Simulation summary

At the r²SCAN+rVV10 level, the etch step *TaOCl + *Cl → TaOCl2(g) (the Ta is an adatom, and takes Cl from the terrace) on Ta(110) with 4.9×10¹⁴ Cl/cm² on its terrace (surface area of 1.23 nm² per cell) shows a zero-point correction to the activation barrier of -0.01 eV. At the r²SCAN+rVV10 level, the etch step (*CH2)Si(CH3)3 + HF(g) → *CH3 + SiF(CH3)3(g) (HF breaking the last Si-C back bond) on hydroxylated α-cristobalite SiO$_2$(101) (4.9 OH/nm², single silanols) (simulation cell of 1.63 nm²) shows a zero-point vibrational energy (ZPVE) correction to the barrier height from the adsorbed state of -0.03 eV, a zero-point energy difference, transition state minus isolated reactants of 0.07 eV, a zero-point contribution to the adsorption energy of the reactant of 0.1 eV and a change in zero-point energy from isolated reactants to isolated products of 0.06 eV. At the r²SCAN+rVV10 level, the etch step (*Si)SiCl3 + Br(g) → *Si• + SiBrCl3(g) (Br• breaking the last Si-Si back bond; once the site has reacted with 2 Cl2) on Si(100)-(2×1), with one Cl on each dimer atom (1.18 nm² cell) (remark: includes the strain of a crowded layer) shows a ΔE$_{ZPE}$ for the barrier measured from the adsorbed state of -0.02 eV. At the r²SCAN+rVV10 level, the etch step (*Ge)GeF3 + HCl(g) → *GeH + GeClF3(g) (HCl breaking the last Ge-Ge back bond; once the site has reacted with 2 F2) on Ge(100)-2×1 with the dangling bond of every dimer atom saturated by one F (simulation cell of 1.28 nm²) (remark: other bonds change too) shows a zero-point vibrational energy (ZPVE) correction to the barrier height from the adsorbed state of -0.09 eV and a zero-point energy difference, transition state minus isolated reactants of -0.04 eV. According to r²SCAN+rVV10, the reaction N-Ga(NMe2)2* + NH3 → N-Ga(NH2)(NMe2)* + HNMe2 (co-reactant's ligand exchange; following N-H* + Ga(NMe2)3 → N-Ga(NMe2)2* + HNMe2; the grafted Ga is bonded to one NH and one NH2 of the surface) on GaN(10-10), with one NH2 on each top Ga and one H on each top N (0.99 nm² cell) has a ZPE contribution to E$_a$ (from the adsorbed state) of -0.12 eV, a zero-point correction to E$_{TS}$ − E(separated reactants) of -0.03 eV, a zero-point vibrational energy (ZPVE) correction to the adsorption energy prior to reaction of 0.09 eV and a zero-point vibrational energy (ZPVE) correction to the energy of reaction, from separated reactants to separated products of 0.09 eV. According to r²SCAN+rVV10, the ligand transfer O* + SOBr2 → O-SOBr* + Br*, which hands Br to a top Mg atom (originally bonded to 5 O) on bare MgO(100) (1.41 nm² cell) has a ΔE$_{ZPE}$ for the barrier measured from the adsorbed state of 0.00 eV, a zero-point contribution to the energy of the transition state above the separated reactants of -0.01 eV and a zero-point energy contribution to the adsorption energy prior to reaction of 0.04 eV.